tetragonal ordered W₀.₅Mo₀.₅O₃ [P4mm, #99], -1% biaxial strain in the (001) plane / PBE / E(ε) − E(0): 3.426 meV atom⁻¹ / avg. in-plane stress (+ = tension): -3.628 GPa
orthorhombic VPt₂Si₃ [Pmc2₁, #26], +3% biaxial strain in the (001) plane / r2SCAN (remark: doubtful) / E(ε) − E(0): 27.60 meV atom⁻¹
tetradymite-type Sb2SeTe2 [R-3m], +2.25% shear strain between [11-20] and [0001] / SevenNet-l3i5+D3(BJ) (machine-learned potential) / E(ε) − E(0): 1.073 meV atom⁻¹ / shear stress σ_s: 0.517 GPa
Ba2HfO4 [I4/mmm], -2% uniaxial strain along [001] / PBEsol / E(ε) − E(0): 4.001 meV atom⁻¹ / axial stress under uniaxial loading (tensile positive): -3.828 GPa
monoclinic Fe₃CoPdNi [Cm, #8], +2.4% uniaxial strain along [001], other dimensions held / EAM (force field) / E(ε) − E(0): 4.574 meV atom⁻¹ / axial stress under uniaxial loading (tensile positive): 4.862 GPa
trigonal In₅GaN₆ [P31m, #157], +1% uniaxial strain along [1-100] / PET-OMAD-S (machine-learned potential) / E(ε) − E(0): 0.717 meV atom⁻¹ / axial stress under uniaxial loading (tensile positive): 1.555 GPa
cubic BiCl₃ [Pm3̄m, #221], -2% biaxial strain in the (001) plane / PBE / E(ε) − E(0): 10.10 meV atom⁻¹ / avg. in-plane stress (+ = tension): -2.104 GPa
cubic CsPbBr₃, +1% biaxial strain in the (111) plane / SCAN / E(ε) − E(0): 0.459 meV atom⁻¹ / avg. in-plane stress (+ = tension): 0.197 GPa
2H-WSe₂, -1.5% biaxial strain in the (0001) plane / GFN1-xTB (tight binding) / E(ε) − E(0): 5.488 meV atom⁻¹ / avg. in-plane stress (+ = tension): -3.189 GPa
orthorhombic WRe [Cmmm, #65], +2% biaxial strain in the (100) plane / EAM (force field) / E(ε) − E(0): 14.68 meV atom⁻¹ / avg. in-plane stress (+ = tension): 7.934 GPa
cubic CuAlCr₄S₈ [F4̄3m, #216], -0.75% biaxial strain in the (001) plane / CHGNet 0.3.0 (machine-learned potential) / E(ε) − E(0): 0.431 meV atom⁻¹ / avg. in-plane stress (+ = tension): -0.516 GPa
trigonal Nb₄CN₃ [P3̄m1, #164], +1.5% uniaxial strain along [0001] / SevenNet-0 (machine-learned potential) / E(ε) − E(0): 2.378 meV atom⁻¹ / axial stress under uniaxial loading (tensile positive): 4.392 GPa
rhombohedral HgCdSTe [R3m, #160], -1.5% biaxial strain in the (10-10) plane / LDA / E(ε) − E(0): 2.486 meV atom⁻¹ / avg. in-plane stress (+ = tension): -0.961 GPa
CdI2-type HfSe₂, -0.5% uniaxial strain along [11-20] / r2SCAN+rVV10 / E(ε) − E(0): 0.255 meV atom⁻¹ / axial stress under uniaxial loading (tensile positive): -0.607 GPa
orthorhombic BaSrZr₂O₆ [Amm2, #38], +3.6% biaxial strain in the (001) plane / rigid-ion Morse (force field) (remark: doubtful) / E(ε) − E(0): 36.10 meV atom⁻¹ / avg. in-plane stress (+ = tension): 10.37 GPa
hexagonal RbC₈ [P6/mmm, #191], -1% uniaxial strain along [0001] / SevenNet-l3i5 (machine-learned potential) / E(ε) − E(0): 0.141 meV atom⁻¹ / axial stress under uniaxial loading (tensile positive): -0.325 GPa
hexagonal BaAgAs [P6₃/mmc, #194], +3% biaxial strain in the (10-10) plane, other dimensions held / r2SCAN / E(ε) − E(0): 16.26 meV atom⁻¹ / avg. in-plane stress (+ = tension): 3.029 GPa
monoclinic InGaPAs [Cm, #8], -0.75% uniaxial strain along [010] / PET-OMAD-S (machine-learned potential) / E(ε) − E(0): 0.383 meV atom⁻¹ / axial stress under uniaxial loading (tensile positive): -0.675 GPa
NbWS₂Se₂, nanosheet, +1.5% biaxial strain in its plane / CHGNet 0.3.0 (machine-learned potential) / E(ε) − E(0): 4.101 meV atom⁻¹ / average in-plane stress (tensile positive): 1.391 N/m
CdF₂, nanosheet, +3.2% uniaxial strain along a shortest lattice vector, other dimensions held / PET-OMat-S (machine-learned potential) / E(ε) − E(0): 4.722 meV atom⁻¹ / 2D uniaxial stress σ (positive in tension): 1.281 N/m
trigonal Ag₃Bi₂SbSe₆ [P3̄m1, #164], +2.4% shear strain between [1-100] and [0001] / PET-MAD-S 1.6 (machine-learned potential) / E(ε) − E(0): 0.776 meV atom⁻¹ / shear stress σ_s: 0.435 GPa
rhombohedral Ca₂MgZn₃O₆ [R3, #146], -2% biaxial strain in the (0001) plane / rigid-ion Morse (force field) / E(ε) − E(0): 3.904 meV atom⁻¹ / avg. in-plane stress (+ = tension): -2.380 GPa
cubic BaSrTiSnO₆ [F4̄3m, #216], -3% biaxial strain in the (001) plane / LDA / E(ε) − E(0): 29.40 meV atom⁻¹ / avg. in-plane stress (+ = tension): -13.34 GPa
NiAl3 [R-3m], +1.5% biaxial strain in the (0001) plane, other dimensions held / CHGNet 0.3.0 (machine-learned potential) / E(ε) − E(0): 4.787 meV atom⁻¹ / avg. in-plane stress (+ = tension): 3.379 GPa